First-principles data

vitreous Hf2Si2O5N2, reaction Si-N + HF → Si-F + H-N of one molecule with one Si-N bond, at one 1.68 Å bond picked as typical, with the attacked Si bonded to 3 O and 1 N, and the leaving N to 2 Si and 1 Hf at angles of 117° and 121° to the bond by r²SCAN+rVV10 (remark: this method missed its lab check on reaction energies; a learned potential made the glass; other bonds change too; the search is unsure in glasses with a metal; the molecule splits at another bond first) -> free energy of reaction (each gas at 1 bar, 25 °C) -0.13 eV, free energy of reaction (each gas at 1 bar, 400 °C) 0.47 eV, free energy of reaction (each gas at 1 bar, 900 °C) 1.24 eV
the reaction cyclo[CH(SiH)CHCHCHCH]* → cyclo[CH(Si)CHCHCHCH]* + H* on Ni/Si-terminated NiSi(010) (axes b < a < c) by rev-vdW-DF2 (remark: this method missed its lab check) -> activation barrier from the adsorbed reactant 0.63 eV
clean Mo(110) surface, reaction [CH3O3S]* + MoCl5 → Cl* + [CH3O3S]MoCl4* at a full inhibitor layer of methanesulfonic acid (bound by MeSO3H → CH3SO3* + ½ H2; 5.9 per nm²), less one molecule per cell,, surface cell area 1.54 nm², p = 10 Pa by transition-state theory on r²SCAN+rVV10 (remark: not checked against measurements; each molecule is taken to wait as the bound ion; from a constrained structure, not a true saddle; the adsorbed precursor is ionized, so this holds only at about one per cell; the reference layer relaxed to a lower form; the top may be a constrained point on the way into the layer; with estimated vibrations) -> Arrhenius activation energy of the reaction from the adsorbed state (400 °C) 1.86 eV, log10 of the prefactor of the reaction from the adsorbed state in s⁻¹ (400 °C) 12.0, log10 of the rate constant of the reaction from the adsorbed state in s⁻¹ (400 °C) -1.9, log10 of the forward rate per site in s⁻¹, ignoring the reverse reaction (400 °C) -1.9
hexagonal Os2Sc (P6_3/mmc), r2SCAN-relaxed structure by LAK + Boltzmann transport with a constant mean free path (remark: the same calculation in r2SCAN missed its lab check; so anisotropic that a polycrystal's value can lie far from the mean) -> apparent carrier density from the size of the mean Hall coefficient at 295 K 3.76 ×10²² cm⁻³, Hall mobility at 295 K per nm of mean free path 1.52 cm²/(V s)
amorphous Ta3N5, reaction Ta-N + HF → Ta-F + H-N of one molecule with one Ta-N bond, at one 2.08 Å bond picked for a low transition state, with the attacked Ta bonded to 6 N, and the leaving N to 3 Ta at angles of 90° and 100° to the bond by r²SCAN+rVV10 (remark: a learned potential made the glass; the molecule falls apart with no barrier; the attacked bond doesn't fully break) -> zero-point correction to the reaction energy (from the free gas and the empty glass) 0.12 eV
gas-phase dissociative electron attachment e⁻ + acnac → CH3C(O)CHC(CH3)N⁻ + CH3, parent molecule: the neutral radical of the 4-methylamino-3-penten-2-onato ligand by ωB97M-V//ωB97X-D3(BJ) (remark: not checked against measurements) -> thermochemical threshold energy at 0 K 0.84 eV
missing O atom at the (100) 180° domain wall of ferroelectric orthorhombic Hf0.5Zr0.5O2 (space group Pca2₁), with the tetragonal pattern reversed and the polar layers in register, cations ordered in planes that alternate along c, charge +2, defect at (0.25, 0.75, 0.25) of the non-polar parent's cell, 3-fold O site, one defect per 51 Å² of wall by r²SCAN on r²SCAN+rVV10 geometries (remark: not checked against measurements; uncorrected for its images' field, which can attract the wall) -> size of its energy difference between the two domains 0.010 eV
gas-phase reaction Rh(C5Me5)(chd) + H2 → RhH(chd) + C5Me5H, chd: 1,3-cyclohexadiene by transition-state theory on r²SCAN-D4//PBE0-D3(BJ) (remark: not checked against measurements; the saddle lies below the separated products; oxidative addition wasn't searched) -> log10 of the rate per molecule in s⁻¹ under 100 Pa of the co-reactant (200 °C) -16.2, log10 of the rate per molecule in s⁻¹ under 100 Pa of the co-reactant (300 °C) -11.5, log10 of the rate per molecule in s⁻¹ under 100 Pa of the co-reactant (400 °C) -8.6